{"compound": "Ba4NaSb3O12", "space_group": "Im-3m, No. 229", "method": "DFT (r2SCAN)", "energy above the ground-state hull [meV atom⁻¹]": 0.0, "cohesive energy (E_coh) [eV per atom]": 4.92, "crystallographic density Dx [g/cm3]": 6.56, "energy of formation including the spin-orbit interaction [eV per atom]": -2.364, "observed": "density 6.65 g/cm³ (cubic)"}
{"compound": "WNb12O33", "space_group": "C2, No. 5", "method": "DFT (r2SCAN)", "energy above the ground-state hull [meV atom⁻¹]": 0.0, "cohesive energy (E_coh) [eV per atom]": 6.73, "crystallographic density Dx [g/cm3]": 4.75, "energy of formation including the spin-orbit interaction [eV per atom]": -2.842}
{"compound": "Y2GeWO8", "space_group": "I-4", "method": "DFT (r2SCAN)", "energy above the ground-state hull [meV atom⁻¹]": 0.0, "cohesive energy (E_coh) [eV per atom]": 6.54, "crystallographic density Dx [g/cm3]": 6.52, "energy of formation including the spin-orbit interaction [eV per atom]": -2.968}
{"compound": "ZnMg4Se5", "space_group": "R3m, No. 160", "method": "r2SCAN+rVV10", "energy above the ground-state hull [meV atom⁻¹]": 30, "cohesive energy (E_coh) [eV per atom]": 3.56, "crystallographic density Dx [g/cm3]": 3.66}
{"compound": "GaNa2KO3", "space_group": "Pnma, No. 62", "method": "DFT (r2SCAN)", "energy above the ground-state hull [meV atom⁻¹]": 0.0, "cohesive energy (E_coh) [eV per atom]": 3.87, "crystallographic density Dx [g/cm3]": 3.34}
{"compound": "ytterbium titanate (Yb2Ti2O7)", "space_group": "Fd-3m, No. 227", "method": "DFT (r2SCAN)", "energy above the ground-state hull [meV atom⁻¹]": 0.0, "cohesive energy (E_coh) [eV per atom]": 6.47, "crystallographic density Dx [g/cm3]": 7.32, "energy of formation including the spin-orbit interaction [eV per atom]": -3.463, "observed": "density 7310 kg/m³"}
{"compound": "Tl6TeO12", "space_group": "R-3", "method": "DFT (r2SCAN)", "energy above the ground-state hull [meV atom⁻¹]": 0.0, "cohesive energy (E_coh) [eV per atom]": 3.46, "crystallographic density Dx [g/cm3]": 9.91, "energy of formation including the spin-orbit interaction [eV per atom]": -0.851}
{"compound": "zincblende manganese monosulfide", "method": "DFT (r2SCAN)", "energy above the ground-state hull [meV atom⁻¹]": 0.0, "cohesive energy (E_coh) [eV per atom]": 4.21, "crystallographic density Dx [g/cm3]": 3.40, "observed": "density 3.3 g/cm³ (β); MnS (Fm-3m): cohesive energy 773 kJ/mol (heats of formation)"}